{"compound": "La2Ni4Ge3As", "space_group": "P4mm", "method": "r2SCAN", "interband ε2 (3 eV)": 8.7, "interband ε2 (5 eV)": 11}
{"compound": "SrPd2Al9", "space_group": "P6/mmm", "method": "r2SCAN", "interband ε2 (3 eV)": 17, "interband ε2 (5 eV)": 3.9}
{"compound": "Sr2PdPt3As4", "space_group": "P-4m2", "method": "r2SCAN", "interband ε2 (3 eV)": 7.8, "interband ε2 (5 eV)": 6.9}
{"compound": "KRhPaS3", "space_group": "Cmcm", "method": "r2SCAN", "interband ε2 (0.5 eV)": 0.71, "interband ε2 (0.75 eV)": 3.3, "interband ε2 (1 eV)": 6.6, "interband ε2 (1.25 eV)": 8.7, "interband ε2 (1.5 eV)": 6.4, "interband ε2 (2 eV)": 6.7}